DFT results

1. Al2NiRu (space group P4/mmm, #123): DFT-PBEsol electronic density of states near the Fermi level (within about 0.2 eV) 0.353 states/eV per atom, ⟨vF⟩ 5.278 10⁵ m/s, GH 107.3 GPa, E_VRH 271.4 GPa, stiffness matrix element C11 299.6 GPa, stiffness matrix element C12 141.6 GPa
2. Mg2NaKAs2 (space group P4mm, #99), neutral Mg vacancy defect (Vac_Mg), 24-atom cell: DFT-PBEsol average outward breathing displacement of the defect's nearest neighbours 0.048 Å, largest atomic shift in the host crystal 0.113 Å
3. LiMg2Ga (space group Fm-3m), (110) surface, 4.6 Å film: PET-OMAD-S (machine-learned potential) surface energy per unit area 0.61 J m⁻²
4. hexagonal barium titanate, Fe substitutional on Ti (Fe_Ti) (site 2 of 2), 1 in 6: DFT-PBE net magnetic moment of the simulation cell (spin only) 4 Bohr magnetons, highest spin magnetic moment among all atomic sites 3.113 Bohr magnetons
5. MoWSi4 (space group Cmmm, #65): PET-MAD-S 1.6 (machine-learned potential) lowest ω_opt(Γ) (< 0 if imaginary) 196.0 cm^-1
6. CuPt-ordered Ga2AsSb (space group R3m, #160), neutral Sb vacancy defect (Vac_Sb), 28-atom cell, from the pure elements: DFT-PBEsol E_form 2.21 eV
7. wurtzite gallium phosphide (11-20), 5.8 Å film: WC E_vac − E_CBM 4.52 eV; vs measured: GaP (zincblende, F-43m): electron affinity 3.8 eV (298 K)
8. Sn3Se2S4 (space group P-1, #2): MACE-MPA-0+D3(BJ) (machine-learned potential) bulk modulus B 38 GPa